Calculated properties

According to transition-state theory on HSE06-D3(BJ)//r²SCAN+rVV10, the reaction O-H* + HfCl4 → O-HfCl3* + HCl at a full inhibitor layer of methanesulfonic acid (bound by MeSO3H + OH* → CH3SO3* + H2O; 3.4 per nm²) on amorphous SiO2 with 4.1 OH/nm² (cell footprint 1.45 nm², gas pressure set to 10 Pa) (remark: not checked against measurements; one patch of a glass that a learned potential made; the slab has a lower form; with estimated vibrations) has a log10 of the net rate per site in s⁻¹ at 150 °C, ignoring competing reactions of -7.9, a log10 of the net rate per site in s⁻¹ at 250 °C, ignoring competing reactions of -5.4 and a log10 of the net rate per site in s⁻¹ at 350 °C, ignoring competing reactions of -4.6.